elementary step Al(CH₃)₃* → Al(CH₃)₂* + CH₃* over the Al termination of Al₃Ti(110) in the presence of preadsorbed iodine (6.4 atoms/nm²), 1.4 nm² surface supercell | harmonic transition-state theory on RPBE//rev-vdW-DF2 (remark: the layer has a lower arrangement that the search missed; the layer rearranges into a higher form than its reference, and a lower one may exist) | log10 of the reactive sticking probability at 300 °C, assuming no blocking by the layer -19.8
Nb₄N₃ in I4/mmm, V_Nb–F complex, most stable of the nonequivalent Nb vacancy sites, F with 5 Nb and 12 N neighbors | r²SCAN (remark: not checked against measurements; the lowest interstitial has a host atom off its site, which may take a high barrier to reach) | binding energy of interstitial fluorine to the vacancy excluding ZPE (positive for attraction) 2.09 eV | Eb of interstitial F to the vacancy (with ZPE, Eb > 0 for attraction) 2.09 eV
surface reaction Ru(CH₂CHCHCH₂)(CO)₃_ads → Ru(CH₂CHCHCH₂)(CO)₂_ads + CO_ads on Ru(0001) with an O precoverage of 10.1 × 10¹⁴ atoms/cm², 1.59 nm² surface supercell | RPBE//rev-vdW-DF2 (remark: the barrier may be too high, as the path starts above the reactants' lowest state; the saddle has no imaginary mode on a rigid slab; it binds differently on the clean surface) | transition-state energy relative to that on the clean surface, both referenced to the gas phase 2.50 eV
single H atom with free-standing graphene containing a 21.8° tilt boundary of 5- and 7-membered rings | RPBE-D3(0) on r2SCAN+rVV10 geometries (remark: r2SCAN+rVV10 missed the one such barrier measured; bonds of the sheet break open; partly strain, at r2SCAN+rVV10's lattice constant) | energy of the penetration transition state with respect to the isolated atom 1.16 eV | permeation transition-state energy relative to ½ H₂ 3.44 eV | ETS for crossing the sheet vs an adatom on the pristine sheet 1.99 eV
amorphous In-Ga-Zn oxide (In:Ga:Zn = 3:2:1), In atom (bonded to 5 O and 2 H; to 6 O without the defect; 1.96 Å from the defect) at an O vacancy holding two H (charge 0; as two H on metals; the missing O was bonded to 2 In and 1 Ga; nearest metals Ga at 2.0 Å, In at 2.0 Å, In at 2.2 Å, Ga at 3.2 Å and Ga at 3.4 Å) | r²SCAN (remark: such values missed their lab check, which had only other elements; a learned potential made the glass) | indium-115 quadrupolar coupling C_Q -155 MHz | EFG tensor asymmetry 0.17
monoclinic zirconia, yttrium-on-zirconium substitution next to hydrogen at an interstitial site, charge -1, spin 1/2, about C1 symmetry, nucleus: Zr with 7 O at 2.05 to 2.29 Å, 5.7 Å from the atom with the most spin | r2SCAN on HSE06 geometries (remark: this charge is never the stable one) | atomic spin population (Voronoi partitioning) 0.009 electrons
Al(CH₃)I₂(ads) → Al(CH₃)I(ads) + I(ads) on the Mo(110) surface | harmonic transition-state theory on optB88-vdW//rev-vdW-DF2 (remark: the same calculation in rev-vdW-DF2 missed its lab check on barriers; a bond is so stretched that an adsorbate may be little more than its pieces; a pose with a barely broken bond is lower) | log10 k_fwd (s⁻¹) at 200 °C 11.1 | log10 k_fwd (s⁻¹) at 300 °C 11.3 | log10 k_fwd (s⁻¹) at 400 °C 11.5
Ge(111) capped by a monolayer of H, one on each topmost Ge, etch step (*Ge)GeF3 + F(g) → *Ge• + GeF4(g) (F• breaking the last Ge-Ge back bond), surface unit cell of 1.25 nm² | HSE06-D3(BJ)//r2SCAN+rVV10 (remark: not checked against measurements) | most favorable ΔEr among the sites examined, with reactants and products both at infinite separation -2.11 eV
wurtzite gallium nitride, indium-on-gallium substitution next to a manganese-on-gallium substitution, charge +2, spin 1, about C1 symmetry, nucleus: Ga with 4 N at 1.92 to 2.05 Å, 3.21 Å from the atom with the most spin | r2SCAN on HSE06 geometries | ⁶⁹Ga quadrupolar coupling constant CQ 30.4 MHz | atomic spin population (Voronoi partitioning) 0.009 electrons
Co at the Σ3(111)[11̄0] symmetric tilt CTB of fcc Ir, on Ir sites, solute coverage 5.21 atoms/nm² | LDA + Landauer transport (remark: the same calculation in r2SCAN missed its lab check on pure metals' clean boundaries; what a magnetic solute adds depends strongly on the functional; may not be converged) | specific resistance, ↑ spin channel only 0.629 fΩ m² | RA of the spin-down channel alone 0.291 fΩ m²
a-In–Ga–Zn–O with cation ratio In:Ga:Zn = 2:3:1, O atom (bonded to 1 In, 1 Ga and 1 Zn; to 1 In, 1 Ga and 2 Zn without the defect; 3.98 Å from the defect) at interstitial H (charge +1; as a hydroxyl; nearest metals Ga at 2.5 Å, Zn at 2.6 Å, Zn at 2.8 Å, In at 2.9 Å and In at 2.9 Å) | r²SCAN (remark: such values missed their lab check; a learned potential made the glass) | C_Q(¹⁷O) 4.88 MHz | EFG tensor asymmetry 0.48
the aqueous cleavage of the Si-Ge bond of Si(OH)3-GeH3 (a cluster model of SiGe) by OH⁻ with N(CH3)4⁺, 3 further explicit waters, etchant at 1 mol/L, its parts already together, associative path | ωB97M-V/C-PCM//B3LYP-D4 (remark: this method missed its lab check; the change with temperature is unreliable; ωB97M-V's barriers for Ge and SiGe are far above those from measured etch rates) | per-bond log10 TST rate (rate in s⁻¹) for 1 M preassociated etchant at T = 80 °C 3.2
rhombohedral lanthanum aluminate, copper at an interstitial site | r2SCAN with HSE06 band edges (remark: a lower state may be missing; less sure for a partly filled d or f shell; r2SCAN misplaces the host's 4f levels; may be too deep; the host's gap may be too narrow; only probably shallow) | trap level Et − Ev (+/0) 5.16 eV | trap depth Ec − Et (+/0) 0.16 eV
osmium monosilicide in Pm3̄m, freestanding 0.44-nm-thick (100)-oriented thin film, thickness 3 atomic layers, two Si-terminated surfaces, T = 300 K, I ∥ [011] | PBEsol + non-self-consistent spin-orbit coupling on rescaled r2SCAN geometries (remark: not checked against measurements) | ballistic Landauer conductance per unit width at μ − EF = -0.2 eV 5.67 G₀/nm | ballistic Landauer conductance per unit width at μ − EF = -0.1 eV 4.37 G₀/nm | ballistic Landauer conductance per unit width at μ − EF = +0.1 eV 4.93 G₀/nm | ballistic Landauer conductance per unit width at μ − EF = +0.2 eV 4.82 G₀/nm
free-standing (011) slab of polar orthorhombic (Pca21) Hf₀.₅Zr₀.₅O₂ with 8 cation layers, polar axis c, Hf and Zr in alternate planes, with 1 × (O replaced by N on the positive face and H⁺ added on the negative face) per 37 Å² cell | HSE06 on r2SCAN+rVV10 geometries (remark: not checked against measurements; the bare film is only metastable; sensitive to the arrangement of H) | IE shift vs. bare film (from bulk Ev, avg. of both faces) -0.01 eV
interstitial H in amorphous Sn-Zn-O with an Sn/Zn atomic ratio of 1/1, sample #1 (155 atoms), Fermi level at the CBM, relative to ½H₂ | HSE06 (relaxed in HSE06) (remark: a learned potential made the glass; not checked against measurements) | minimum formation energy among the sites for charge +1 -1.30 eV | formation energy E_f at the most favorable site for charge -1, with the -1 state restricted to the hydride 0.82 eV
α-quartz SiO₂(0001) slab at a geminal hydroxyl coverage of 9.7 OH/nm², etch step (*O)SiF3 + F2(g) → *OF + SiF4(g) (F2 breaking the last Si-O back bond; once the site has reacted with 1 HF), 1.44 nm² supercell | r2SCAN+rVV10 | zero-point energy correction to the reaction energy from separated reactants to separated products 0.00 eV
monoclinic gallium oxide, gadolinium-on-gallium substitution, neutral defect on the octahedrally coordinated Ga site | GGA-PBEsol | Gd–O interatomic distance (3 closest O neighbours) 2.16 angstrom | longitudinal force constant ΦL(Gd–O) for the 3 O atoms nearest to Gd 9.3 eV/Å² | Gd–O distance (4th nearest O atom) 2.29 angstrom | k_stretch(Gd–O) for the 4th nearest O 4.7 eV/Å² | d(Gd–O) for the 5th–6th nearest O atoms 2.32 angstrom | Gd–O stretching force constant for the 5th to 6th nearest O atoms 3.5 eV/Å²
a-GaZnO (Ga:Zn = 5:1), O atom (bonded to 3 Ga and 1 Zn; 3.29 Å from the defect) at an O vacancy (charge +2; the missing O was bonded to 3 Ga; nearest metals Ga at 1.9 Å, Ga at 2.6 Å, Ga at 2.8 Å, Ga at 3.0 Å and Ga at 3.0 Å) | LAK on r2SCAN geometries (remark: such values missed their lab check; a learned potential made the glass; includes a lasting rearrangement of the glass) | C_Q(¹⁷O) 4.84 MHz
a-GaZnO (Ga:Zn = 1:5), Ga atom (bonded to 5 O at 1.89 to 2.11 Å), pristine, quenched model 6 | LAK on r2SCAN geometries (remark: such values missed their lab check; a learned potential made the glass; the sign means little, as η is near 1) | C_Q(⁷¹Ga) -23.6 MHz
Zn segregated to the coincidence interface between Mo(110) and Ti(0001), Γ = 1/1.05 atoms/nm², 15:14 interface supercell, twisted by 0.4°, Ti lattice strained 1.4% and -0.6% | GGA-PBEsol (remark: the same calculation in r2SCAN missed its lab check; an idealized interface, with no sites tried inside the Ti; the partner has distorted; may depend strongly on the coverage) | Rice-Wang change in work of separation per solute atom, solute on the Ti fracture surface (negative if embrittling) 0.67 eV
ZrN in Fm-3m, Br migration by the interstitial mechanism, at rest Br takes a site of N and pushes that atom out | r2SCAN + harmonic transition-state theory (remark: not checked against measurements; the small cell strains the interstitial, raising its energy; the small cell strains the saddle, raising its energy; most of the impurity would be trapped at vacancies, so a measured diffusivity would be lower) | log10 of the diffusion coefficient in m²/s at 100 °C -45.2 | log10 of the diffusion coefficient in m²/s at 400 °C -28.2 | log10 of the diffusion coefficient in m²/s at 800 °C -20.4 | Arrhenius activation energy Ea of diffusion at 400 °C 2.81 eV | log10 of the diffusion pre-exponential factor D0 (m²/s) at 400 °C -7.2
surfaceward diffusion of O at C49-TiSi₂(021) (Si termination), axes a < c < b, 1.2 O atoms/nm², from its most stable site 2.37 to 4.73 Å deep to that up to 2.37 Å deep | r2SCAN+rVV10 + harmonic transition-state theory on rescaled rev-vdW-DF2 geometries and vibrations (remark: not checked against measurements; the real surface would probably be partly covered by its own adatoms) | log10 of the rate coefficient in 1/s at 200 °C 8.2 | log10 of the rate coefficient in 1/s at 300 °C 9.0 | log10 of the rate coefficient in 1/s at 400 °C 9.6
wurtzite ZnO in P63mc, Ag on Zn's site next to N on O's site, charge +2, spin 1, about Cs symmetry, nucleus: Ag with 1 N at 2.13 Å and 2 O at 2.25 Å, part of the defect, 2.13 Å from the atom with the most spin | DD-PBE0 on HSE06 geometries | atomic spin population (Voronoi partitioning) 0.140 electrons